DFT results

Al₄P₃As in #38, (010) biaxial strain, ε = -1.5% by GFN1-xTB (tight binding) -> ΔE vs. the undeformed cell 4.218 meV atom⁻¹, mean in-plane stress σ∥ (positive = tensile) -2.131 GPa
HgCu in #187 by r2SCAN -> DOS near EF (about ±0.2 eV) 0.303 states/eV per atom
Mg₇S₂Se₃Te₂ in #160, +2% biaxial strain parallel to (0001), zero out-of-plane strain by PBEsol -> mean nearest-neighbour distance 2.576 angstrom, minimum first-shell coordination distance d_min of Mg 2.461 angstrom, maximum first-shell bond length around magnesium 2.809 angstrom
Ir₂PtNiAl₂ in #99 by HSE06 -> volume 13.2 Å^3/atom
strontium fluorotitanate in #166 by PBEsol+U -> softest optical mode frequency at q = 0 (negative if unstable) -36.96 cm^-1, relative permittivity εr (electronic contribution, averaged over directions) 2.616, n_avg (long-wavelength limit, mean over directions) 1.617, birefringence n∥ − n⊥ relative to the optic axis 0.044
Zn3SnS4 in P4/mmm by PET-OMAD-S (machine-learned potential) (remark: without LO-TO splitting) -> highest optical phonon frequency at Γ 299 cm^-1
HfNbN₂ in #187, 3:3 superlattice by PBEsol -> ρ(300 K) 45.9 μΩ·cm
Pt₂Pd₂Mg in #71 by rev-vdW-DF2 -> DOS near EF (about ±0.2 eV) 1.010 states/eV per atom
ScPt₂Ag in #139 by HSE12s -> DOS near EF (about ±0.2 eV) 0.276 states/eV per atom, mean carrier speed at the Fermi energy 7.825 10⁵ m/s
CdZn₅O₆ in #21, lattice fixed to that of MgZn₅O₆ by HSE06 -> theoretical band gap Eg 2.11 eV
Nb₂GaAl₃ in #166, at p = 3 GPa by BEEF-vdW -> volume 15.5 Å^3/atom
GeTiO₄ in #9, (100) biaxial strain, ε = -2% by rigid-ion Morse (force field) (remark: doubtful) -> volume 21.3 Å^3/atom
BaAg2SiTeS2Se in Cm by PBEsol -> formation enthalpy -0.76 eV per atom
Cd4SSe2Te in R3m by r2SCAN -> harmonic mean of the directional hole effective masses 0.259 m0
MgPtH₄ in #71 by SevenNet-0 (machine-learned potential) (remark: doubtful: it relaxed to a cell whose proportions differ from the given one's by over 8%) -> bulk modulus 35 GPa
Sr₃Sc₂O₆ in #139 by r2SCAN+D3(BJ)-ATM (remark: doubtful: it includes the strain energy of another functional's geometry) -> formation enthalpy -3.43 eV per atom